r2SCAN run on WMoS4, 2D sheet finished: electron affinity = 4.27 eV
PBE run on MoSSe, 2D sheet finished: electron affinity = 4.07 eV
PBE run on LiCuBr2, 2D sheet, +1% uniaxial strain in its plane, at right angles to a shortest lattice vector, other dimensions held (remark: doubtful: the reference from which the result counts may be unsound) finished: electron affinity = 3.16 eV
HSE06 run on stannic selenide (SnSe2), 2D sheet finished: electron affinity = 5.02 eV
PBEsol run on tungsten(IV) sulfide (WS2), 2D sheet finished: electron affinity = 3.80 eV
revPBE+D3(BJ) run on boron antimonide (BSb), 2D sheet finished: electron affinity = 4.17 eV
PBE run on BiInSTe2, 2D sheet (remark: doubtful) finished: electron affinity = 4.91 eV
HSE06 run on WSeTe, 2D sheet (remark: doubtful) finished: electron affinity = 3.94 eV
HSE06@PBE run on In3GaSe4, sheet, +2% biaxial strain in its plane (remark: doubtful) finished: electron affinity = 4.24 eV
PBE run on lead monosulfide (PbS), 2D sheet finished: electron affinity = 2.83 eV
PBE0@PBE run on PbSnO2, sheet, +2% biaxial strain in its plane (remark: doubtful) finished: electron affinity = 2.65 eV
PBE run on Sb2SeTe2, sheet finished: electron affinity = 4.39 eV